| crystal | symmetry | functional | cell volume per atom [Å³ per atom] |
|---|---|---|---|
| Li2O9Ti4 | P-3c1, no. 165 | r2SCAN | 10 |
| AsGe4Te5 | Immm, no. 71 | r2SCAN+rVV10 | 26 |